Compound	Case	Theory	Remark	Result
niobium at the Σ13 (510)[001] symmetric tilt boundary of body-centered cubic Mo	A = 0.76 nm² per solute	PBEsol	only its sign in r2SCAN was checked against measurements	Rice-Wang ΔW_sep per solute, most favorable free-surface site on either side of the fracture (< 0 embrittling) 0.33 eV
tungsten impurity at the CSL Σ3 (111)[1-10] symmetric tilt boundary in face-centred cubic copper	A = 0.66 nm² per solute	r2SCAN	only its sign was checked against measurements	Rice-Wang ΔW_sep per solute, most favorable free-surface site on either side of the fracture (< 0 embrittling) 0.05 eV; change in work of separation per area, solute in the most favourable surface site on either side of the fracture 0.01 J m-2
molybdenum at the Σ7 (21-30)[0001] symmetric tilt grain boundary in hcp ruthenium	A = 0.61 nm² per solute	RPBE	only its sign in r2SCAN was checked against measurements; the host has moments that may be an artifact	Rice-Wang ΔW_sep per solute, most favorable free-surface site on either side of the fracture (< 0 embrittling) 0.02 eV